DFT results

With r²SCAN+rVV10, we obtain for a LaGa2(10-12) (P6/mmm)/Cu2ZnSiTe4(001) (I-42m) stack (remark: this method failed a lab check: work of separation) a work of separation of 1.72 J/m².